Calculated properties

When a C dangling bond back-bonded to three Si atoms near the Al2O3/4H-SiC(0001) interface (at a depth of 1.0 Å in 4H-SiC, measured from interface 2 between its C face (000-1) and Al2O3) is calculated with r2SCAN (remark: one site in one model; shallow levels aren't counted), the stable charge state q at EF = EV (4H-SiC) is 0.00 e and the stable charge q for a Fermi energy at the 4H-SiC conduction-band edge is -1 e.